Calculated properties

optB88-vdW predicts that Co$_2$NiSi$_6$ (P-3m1) (under biaxial strain of -1.5% in the (0001) plane) has a density of states within about 0.2 eV of the Fermi energy of 0.237 states/eV per atom. PBEsol predicts that LiNbO$_2$ (P3m1) has a density ρ of 5.579 g/cc, an average nearest-neighbour interatomic distance of 2.058 Å, a unit cell dimension a of 2.886 Å and a unit-cell parameter c of 21.76 Å.